First-principles data

Compound	Space group	System	Functional	Remark	Result
cubic W	#229	Ge_W at the 71° mixed 1/2⟨111⟩ dislocation, Burgers vector 1/2⟨111⟩, line along ⟨111⟩, glide plane (110), one defect per 8.2 Å of line	PBEsol	-	nearest-neighbor distance of Ge in the bulk 2.75 Å; Löwdin partial charge of Ge in bulk material -0.42 e
cubic Mo	#229	Ge_Mo at the 71° mixed 1/2⟨111⟩ dislocation, Burgers vector 1/2⟨111⟩, line along ⟨111⟩, glide plane (110), one defect per 8.1 Å of line	PBEsol	-	nearest-neighbor distance of Ge in the bulk 2.73 Å; Löwdin partial charge of Ge in bulk material -0.48 e
cubic Ir	#225	Ge_Ir at the 60° 1/2⟨110⟩ dislocation, Burgers vector 1/2⟨110⟩, line along ⟨110⟩, glide plane (111), one defect per 8.1 Å of line	PBEsol	-	d_NN(Ge) at the dislocation core 2.55 Å; Löwdin Q(Ge), core site -0.39 e; distance of the lowest-energy site from the dislocation core centre 4.3 Å; excess Voronoi volume of its most stable site in the clean dislocation core 8.2 %
an extra Ge atom in amorphous Al2O3	-	charge 0, mean over cells' lowest sites	r2SCAN	this method missed its lab check; a learned potential made the glass	nearest-neighbor distance of Ge 2.00 Å